First-principles data

## amorphous Al87Mg13 oxide
r2SCAN+rVV10 results
remark: a learned potential made the glass
mass density: 3.100 g/cm³
elastic modulus: 152 GPa
average number of nearest neighbors per cation: 4.58
mean bond length: 1.838 angstrom
formation energy E_f: -3.19 eV per atom

## amorphous La0.61Al0.39O1.39N0.073
r2SCAN with HSE06's shift results
remark: a learned potential made the glass
theoretical Tauc-plot optical bandgap: 4.56 eV
optical constant n at 633 nm: 1.975

## amorphous 79.5SiO2·14.5Al2O3·6B2O3
r2SCAN+rVV10 results
remark: a learned potential made the glass
mass density: 2.303 g/cm³
elastic modulus: 68.5 GPa
average number of nearest neighbors per cation: 3.94
mean bond length: 1.635 angstrom
formation energy E_f: -2.94 eV per atom

## amorphous 41.8Al2O3·39.7HfO2·18.4ZrO2
r2SCAN with HSE06's shift results
remark: a learned potential made the glass
theoretical Tauc-plot optical bandgap: 5.55 eV
optical constant n at 633 nm: 1.900

## amorphous As40Te60
a learned potential results
mass density: 5.465 g/cm³
number density: 30.89 atoms/nm³
average coordination number: 2.59

## amorphous 76.1SiO2·8.7P2O5·15.2MgO
r2SCAN with HSE06's shift results
remark: a learned potential made the glass
theoretical Tauc-plot optical bandgap: 7.18 eV
optical constant n at 633 nm: 1.497

## amorphous Si81Ca19 oxynitride with 77% N
r2SCAN with HSE06's shift results
remark: a learned potential made the glass
theoretical Tauc-plot optical bandgap: 4.79 eV
optical constant n at 633 nm: 1.936

## amorphous 89.5TiO2·5.3La2O3·5.3HfO2
r2SCAN results
remark: a learned potential made the glass
total dielectric constant (electronic + ionic): 29.9

## amorphous 88.9ZrO2·11.1Nb2O5
r2SCAN+rVV10 results
remark: a learned potential made the glass
mass density: 5.333 g/cm³
elastic modulus: 127 GPa
average number of nearest neighbors per cation: 6.41
mean bond length: 2.105 angstrom
formation energy E_f: -3.48 eV per atom

## amorphous 67.5HfO2·25.2Nb2O5·7.3Al2O3
r2SCAN results
remark: a learned potential made the glass
total dielectric constant (electronic + ionic): 19.9

## amorphous Zr41La32Al27 oxide
r2SCAN with HSE06's shift results
remark: a learned potential made the glass
theoretical Tauc-plot optical bandgap: 5.39 eV
optical constant n at 633 nm: 2.036

## amorphous 60In2O3·40Al2O3
r2SCAN+rVV10 results
remark: a learned potential made the glass
mass density: 5.531 g/cm³
elastic modulus: 117 GPa
average number of nearest neighbors per cation: 5.12
mean bond length: 2.031 angstrom
formation energy E_f: -2.35 eV per atom

## amorphous 55.7SrO·41.2SiO2·3.1Al2O3
r2SCAN results
remark: a learned potential made the glass
energy of formation: -3.181 eV per atom

## amorphous 44.4Al2O3·49.6HfO2·6Ta2O5
r2SCAN with HSE06's shift results
remark: a learned potential made the glass
theoretical Tauc-plot optical bandgap: 5.37 eV
optical constant n at 633 nm: 1.874

## amorphous Y0.8Si0.2O1.328N0.181
r2SCAN+rVV10 results
remark: a learned potential made the glass
mass density: 4.746 g/cm³
elastic modulus: 111 GPa
average number of nearest neighbors per cation: 5.76
mean bond length: 2.220 angstrom
formation energy E_f: -3.41 eV per atom

## amorphous 88.3SiO2·6.1Al2O3·5.6B2O3
r2SCAN+rVV10 results
remark: a learned potential made the glass
mass density: 2.256 g/cm³
elastic modulus: 63.8 GPa
average number of nearest neighbors per cation: 3.91
mean bond length: 1.613 angstrom
formation energy E_f: -2.93 eV per atom